DFT results

DFT (r2SCAN) predicts that B1 Ni4 Sc1 (P6/mmm, no. 191) has a bulk modulus of 188 GPa.
r²SCAN+rVV10 gives C6H6O2S (P21/c) a bulk modulus of 14 GPa.